Calculated properties

With PBEsol on rescaled r²SCAN geometries, we obtain for Ar hopping between interstitial positions in dinickel silicide in Pnma (stable configuration: substitutional Ar on the Si sublattice plus the ejected Si atom) (remark: not checked against measurements; the whole cell distorts with the interstitial, so it may depend much on the cell's size; the small cell strains the interstitial, raising its energy; the small cell strains the saddle, raising its energy; one hop wasn't confirmed by a DFT saddle, so a barrier may be higher; a lower path may have been missed; reaching this path from the most stable site may cost more) a diffusion barrier along [010] without ZPE correction of 0.71 eV and an activation energy for migration parallel to [010] including r2SCAN zero-point energy of 0.70 eV.
With rev-vdW-DF2, we obtain for an ordered monolayer of the phosphonic acid C12H24F3O3P (R-PO(OH)2 → RPO3H* + ½ H2, R = 12,12,12-trifluorododecyl) on bare Cu(100) (3.16 molecules per nm², 1 per cell) (remark: this kind of calculation missed its lab check; such tilts were far too large) a tail-group tilt (from surface normal) of 55 degrees.
Calculations on the Nb_Hf-Sn_Hf associate in monoclinic hafnium(IV) oxide (charge +1, atom: Sn with 7 O at 2.02 to 2.52 Å, part of the defect) with r²SCAN ΔSCF (remark: such values missed their lab check, which had only other elements) yield a Sn 3d XPS chemical shift vs. Sn on the Hf site (q = 0) of 0.18 eV, an initial-state term of ΔE_B(Sn 3d) (reference: Sn on the Hf site, defect charge 0) of 0.18 eV and a final-state contribution to the Sn 3d core-level shift relative to Sn on the Hf site in charge state 0 of 0.00 eV.
Calculations on the encounter complex in the gas-phase protolytic reaction of Ti(CH₃O)₂Br₂ with CH₃OH yielding Ti(CH₃O)₃Br and HBr (singlet state) with ωB97M-V//ωB97X-D3(BJ) (remark: not checked against measurements) yield a relative enthalpy ΔH at 298 K (isolated reactants taken as zero) of -55.3 kJ mol⁻¹.
Calculations on a Ga atom (bonded to 4 O; 3.00 Å from the defect) at an O vacancy with one H 2.7 Å away (charge -1; as H on metal; the missing O was bonded to 2 In and 1 Zn; the metals nearest to the vacant site are Zn at 1.7 Å, In at 1.7 Å, In at 2.3 Å, Zn at 3.2 Å and In at 3.3 Å) in a-InGaZnO₄ (low density, 5.53 g/cc) with HSE06 on r²SCAN geometries (remark: such values missed their lab check; a learned potential made the glass; metals trap two of the electrons, and in HSE06 such forms are almost never as stable as charge +1) yield a ⁷¹Ga quadrupole coupling constant (C_Q) of 21.8 MHz.
With r²SCAN-D4/SMD//B3LYP-D4 with no outer waters, we obtain for the aqueous half-reaction [PtCl(OH)5]²⁻ + 2 H⁺ + 2 e⁻ ⇌ [PtCl(OH)3]²⁻ + 2 H2O (remark: the same calculation in ωB97M-V/SMD missed its lab check; the method's mean absolute error on like measurements is 0.26 V) a standard electrode potential vs SHE of 0.65 V.
With PBEsol on HSE06 geometries, we obtain for the Hf_Al-V_Al associate in theta-aluminum(III) oxide (charge -1, spin 1/2, on the Al site with 4 O at a mean 1.77 Å and the Al site with 6 O at a mean 1.93 Å, about Cs symmetry, nucleus: Al with 6 O at 1.84 to 2.05 Å, 1.89 Å from the atom with the most spin, mean of 2 alike) (remark: the isotropic part lacks core polarization) a ²⁷Al isotropic hyperfine coupling constant of -22.9 MHz and a ²⁷Al anisotropic hyperfine constant b (A∥ = a + 2b) of 0.96 MHz.
With rev-vdW-DF2, we obtain for the reaction SiCl4* → SiCl3* + Cl* on Si-terminated MnP-type RhSi(011) (axes b < a < c) precovered with 3.8 CH2CHCH2 per nm² (1.58 nm² of surface per periodic cell) (remark: counts from the reactant's rearranged layer; the top may be too high, as its layer is in a higher form than the reactant's; the barrier may be too low, as DFT didn't follow the whole path) a transition-state Cl–Si bond length for the bond being broken of 2.85 angstrom, a magnitude of the imaginary frequency at the transition state in the rigid-slab approximation of 276 1/cm, a q_Bader(ads) at the TS of -0.59 e and a ZPE(TS) − ZPE(reactant state) of -0.06 eV.
With G₀W₀@r²SCAN + r²SCAN+rVV10 relaxation energies, we obtain for Br on As's site in Al4Sb3As in P-43m (an ordered alloy) (remark: spin-orbit coupling matters here, and is left out; not converged with the cell's size; not checked against measurements) a (+2/+1) CTL above the VBM of 1.21 eV.
With RPBE//r²SCAN+rVV10, we obtain for the reaction Pd(PEt3)* + 2 Cl* → Pd vacancy + PdCl2(PEt3)(g) at a top Pd atom (originally bonded to 4 Cl) on α-PdCl₂(110) surface (simulation cell with a 1.55 nm² cross-section parallel to the surface) (remark: not checked against measurements) a desorption energy (E_des) of the etch product of 0.47 eV.
With CCSD(T)//ωB97X-D3(BJ), we obtain for the gas-phase ion-pair formation e⁻ + BMe2(OSiMe3) → BMe2⁺ + OSiMe3⁻ + e⁻ (remark: not checked against measurements) a thermochemical onset at 0 K of 9.52 eV.
Calculations on a self-supporting film (orientation (110), thickness 0.62 nm) of cobalt monosilicide in P2₁3 (12 atomic planes, Si termination top and bottom (cut 0.58 Å above the next Co/Si plane), top face with an ordered O layer of 3.7 nm⁻², 300 K, I ∥ [1-10]) with PBEsol on rescaled r²SCAN geometries (remark: not checked against measurements; functionals differ widely on its moments) yield a width-normalized ballistic conductance at ΔE_F = -0.2 eV of 1.86 G₀/nm, a width-normalized ballistic conductance at ΔE_F = -0.1 eV of 2.15 G₀/nm, a width-normalized ballistic conductance at ΔE_F = +0.1 eV of 3.36 G₀/nm and a width-normalized ballistic conductance at ΔE_F = +0.2 eV of 3.71 G₀/nm.
Calculations on the reaction CH3I* → CH3* + I* on Al/Cu-terminated η2-CuAl(001) (axes b < c < a) with rev-vdW-DF2 yield a transition-state C–I bond length for the bond being broken of 2.52 angstrom, a magnitude of the imaginary frequency at the transition state in the rigid-slab approximation of 329 1/cm, a q_Bader(ads) at the TS of -0.47 e and a ZPE(TS) − ZPE(reactant state) of -0.05 eV.
Calculations on the reaction W-O + HCl → W-Cl + H-O of one molecule with one W-O bond in WO₃ in the amorphous state (one representative site, d(W–O) = 1.81 Å, ∠W–O–W = 124°, attacked W bound to 4 O, leaving O to 2 W) with r²SCAN on r²SCAN+rVV10 geometries (remark: not checked against measurements; a learned potential made the glass; its cells are open ones, with large voids; the search is unsure in glasses with a metal) yield an energy of the pre-reaction complex relative to the gas-phase molecule and the bare glass of -0.31 eV.
Calculations on the AbC BcA-stacked PtSSe/HfS₂ heterobilayer with PtSSe on top, ordered S-Pt-Se from the bottom (site letters run upward, cations lowercase and anions uppercase, layers constrained to equal in-plane lattice constants) with rev-vdW-DF2 (remark: not checked against measurements; sensitive to the choice of valence shells) yield an E − E(AbC AbC) of 29.25 meV per unit cell and a d_int (distance between the layers' facing atomic planes) of 3.004 angstrom.
Calculations on Ni_Ti in rutile titanium(IV) oxide (net magnetization 1 μB (q = +1), 0 μB (q = 0)) with DD-r²SCAN (remark: one charge is never the lowest (negative U); the spin is unsure; the same atoms are lower as another defect; depends on the cell's size; the host also self-traps holes; such values missed their lab check) yield a vertical excitation energy from the VBM to the defect level, initial charge state +1 of 1.52 eV.